When Pt3Te26 [C2/m] (wavelength: 633, thickness: 10) is calculated with r2SCAN, for the best-conducting or the mean polarisation, the energy of the lowest plasmon for the best-conducting or the mean polarisation is 17.12 eV.